As measured, AgInTe2 (chalcopyrite, I-42d) at ambient pressure has a band gap of 0.96 eV. At the HSE06 level, chalcopyrite silver indium telluride (under 1 GPa pressure) shows a computed band gap E_g of 1.04 eV.
At the rev-vdW-DF2 level, TaW3Se8 [P-6m2] (+1% strain applied along the [11-20] axis) shows a DOS near E_F (about ±0.4 eV) of 0.224 states/eV per atom, an E_strain of 0.999 meV/atom and a uniaxial stress σ (positive in tension) of 1.604 GPa.
According to r2SCAN, YScAl2N4 [I-4m2] has a volume per atom of 11.0 A^3/atom.
According to r2SCAN, SrMg4Ge3 [P4/mmm] has an incompressibility of 53 GPa.
According to r2SCAN, NiAs-type niobium monosulfide [P6_3/mmc] (-0.75% strain applied along the [11-20] axis) has a DOS near E_F (about ±0.2 eV) of 0.658 states/eV per atom, an average Fermi velocity of 5.360 10⁵ m/s, an E_strain of 0.459 meV/atom and a uniaxial stress σ (positive in tension) of -1.249 GPa.
According to PET-MAD-S 1.6 (machine-learned potential), SrGeF [R-3m] has an E_form of -2.39 eV per atom.
According to LDA, Mg2GaN [R-3m] has a single-crystal elastic constant C13 of 22.07 GPa, a single-crystal elastic constant C33 of 113.5 GPa, a single-crystal elastic constant C44 of 16.68 GPa, a Poisson's ratio (Hill) of 0.275, a longitudinal wave speed c_L in a polycrystal of 5.762 km s⁻¹ and a transverse acoustic velocity v_T in polycrystalline form of 3.211 km s⁻¹.
At the r²SCAN+SOC level, Pd3Cu2In2 [R-3m] (biaxially strained by +1% in the (0001) plane) shows a DOS near E_F (about ±0.2 eV) of 0.346 states/eV per atom.